formula & space group & case & theory & result \\
\hline
MgPtMoO6 & P312 & - & HSE06 hybrid DFT & computed lowest direct bandgap 2.67 eV \\
MgCdGe$_{2}$N$_{4}$ (0 1 0) & Pc, #7 & against: water & HSE06, as a correction to r2SCAN+rVV10 & HSE06 ionization potential 6.23 eV; electron affinity χ calculated with HSE06 3.06 eV \\
Hf$_{2}$Zn$_{2}$GeSi & C2/m, #12 & - & r2SCAN meta-GGA & density 9.87 g/cm3; ΔE vs. competing phases 34 meV/atom; cohesive energy per atom 4.52 eV per atom; density of states at the Fermi energy 0.35 per eV per atom \\
Zr3Sb & P42/n & - & r2SCAN meta-GGA & density 7.09 g/cm3; ΔE vs. competing phases 13 meV/atom; cohesive energy per atom 5.47 eV per atom; density of states at the Fermi energy 0.65 per eV per atom \\